- Ga_Si defect near the interface of SiO2 with the polar faces of Al0.25Ga0.75N, N-face (000-1) Al0.25Ga0.75N/a-SiO2 interface 2, site 1.2 Å into the SiO2, bonded to 1 N + 3 O: r²SCAN (remark: one site in one model; a metastable level in HSE06; the same calculation in HSE06 missed its lab check) (0/-1) charge transition level above the VBM of Al0.25Ga0.75N 0.24 eV
- interstitial hydrogen near the interfaces of Si3N4 with the two polar faces of Al0.25Ga0.75N, in Si3N4 (amorphous), d = 0.1 Å from interface 2 with Al0.25Ga0.75N(000-1), N face, bonded to 1 N and to 1 Si in charge states +1 and -1, respectively: TASK (remark: one site in one model; a metastable level in HSE06; includes a wider rearrangement of the stack; the H stays a proton, with its electrons on the stack's own atoms; its depth differs with its charge; the same calculation in HSE06 missed its lab check) (0/-1) charge transition level above the VBM of Al0.25Ga0.75N 1.23 eV